DFT results

amorphous InGaO_x (In/Ga = 1/5), Ga atom (bonded to 5 O; 3.45 Å from the defect) at an O vacancy holding one H (charge +1; as H on metal; the missing O was bonded to 1 In and 2 Ga; nearest metals Ga at 2.0 Å, In at 2.1 Å, Ga at 3.0 Å, Ga at 3.1 Å and Ga at 3.6 Å) / LAK on r2SCAN geometries (remark: such values missed their lab check; a learned potential made the glass) / C_Q (e²qQ/h) of ⁷¹Ga: 12.5 MHz
amorphous InGaO_x (In/Ga = 1/2), Ga atom (bonded to 4 O; 2.87 Å from the defect) at interstitial H (charge -1; as a hydroxyl; nearest metals Ga at 2.4 Å, In at 2.8 Å, Ga at 2.9 Å, Ga at 3.1 Å and Ga at 3.4 Å) / DFT-r2SCAN (remark: such values missed their lab check; a learned potential made the glass; metals trap two of the electrons, and in HSE06 such forms are almost never as stable as charge +1) / C_Q (e²qQ/h) of ⁷¹Ga: -21.3 MHz / ηQ: 0.51